Q: What does r2SCAN+rVV10 with HSE06 band edges give for Ni(001) on La2O3(0001) (A-type sesquioxide structure)?
A: The n-type SBH is 1.77 eV.

Task: estimate the r2SCAN+rVV10 result for Fm-3m Au(111) on C2/c Y2MoO6(110) (remark: this method failed a lab check: work of separation).
Answer: work of separation (WoS) 0.366 J m⁻²

Q: What does r2SCAN+rVV10 give for Sr2Cd2SbAsF2 (R3m, No. 160)?
A: The rigidity modulus is 27 GPa and the elastic modulus (E) is 69 GPa.

Q: What does r2SCAN+rVV10 give for P31c Si3N4(10-10) covered by Pnma NaMgF3(010), coincidence cell 2?
A: The work of separation (WoS) is 1.37 J m⁻², the shortest nearest-neighbour distance across the interface is 1.63 Å and the interface dipole is -1.91 eV.

Task: estimate the r2SCAN+rVV10 result for P42/mnm MgF2(101) on Fm-3m Mg2Sn(111).
Answer: work of separation (WoS) 0.554 J m⁻², shortest nearest-neighbour distance across the interface 2.05 Å and interface dipole -0.675 eV

Task: estimate the DFT (r2SCAN) result for the a-Al2O3–RhTa interface (remark: a learned potential made the glass; this method failed a lab check: effective work function on HfO₂).
Answer: effective gate work function φm,eff 4.01 eV

Q: What does r2SCAN+rVV10 give for Fm-3m PbS(100) covered by Fm-3m SrS(100), coincidence cell 2?
A: The work of separation (WoS) is 0.439 J m⁻², the shortest nearest-neighbour distance across the interface is 3.01 Å and the interface dipole is -0.579 eV.

Q: What does r2SCAN+rVV10 give for WSSe monolayer (Se side down) in contact with TiSe2?
A: The ideal work of separation (unrelaxed) is 0.285 J m⁻², the equilibrium interlayer distance deq is 3.47 Å, the contact work function is 5.52 eV and the VL shift on addition of the two-dimensional layer is 0.403 eV.

Task: estimate the r2SCAN+rVV10 with HSE06 band edges result for Fm-3m BaTe(100) on P41212 TeO2(100).
Answer: valence band offset ΔEv (positive if lower in TeO2) 2.23 eV and conduction band offset ΔEc (positive if lower in TeO2) 0.146 eV

Q: What does r2SCAN+rVV10 give for P42/mnm SnO2(110) covered by Pm-3m TiIr3(110) (remark: this method failed a lab check: work of separation)?
A: The work of separation (WoS) is 2.13 J m⁻².

Q: What does DFT (r2SCAN) give for Ho4Pt9Al24 (P-1, No. 2)?
A: The D_calc is 8.16 g/cc, the energy above the lowest-energy combination of other phases is -71 meV per atom and the electronic density of states at the Fermi level N(EF) is 0.19 per eV per atom.

Task: estimate the r2SCAN+rVV10 with HSE06 band edges result for the 2D heterostructure MoxW1−xSe2 (x = 0.75)/MoSeS (remark: this method failed a lab check: barrier for holes).
Answer: valence band offset ΔEv (positive if lower in Mo0.75W0.25Se2) -0.739 eV

Q: What does r2SCAN+rVV10 with HSE06 band edges give for the 2D heterostructure PtTeS/MoSeS (remark: this method failed a lab check: barrier for holes)?
A: The valence band offset ΔEv (positive if lower in PtTeS) is 0.129 eV.

Q: What does r2SCAN+rVV10 with HSE06 band edges give for P63/mmc Ho(0001) deposited on P63mc AlN(0001)B, coincidence cell 2 (remark: this method failed a lab check: a barrier's change between two metals on one substrate; 4f levels left out)?
A: The n-type SBH is 2.00 eV and the p-type SBH is 3.64 eV.

Task: estimate the DFT (r2SCAN) result for Nb2Be (I4/mcm).
Answer: formation energy -0.11 eV per atom

Q: What does r2SCAN+rVV10 with HSE06 band edges give for a Fd-3m MgAl2O4(110)/Pnma CaSnO3(001) heterostructure?
A: The valence band offset ΔEv (positive if lower in CaSnO3) is -0.108 eV and the conduction band offset ΔEc (positive if lower in CaSnO3) is 2.95 eV.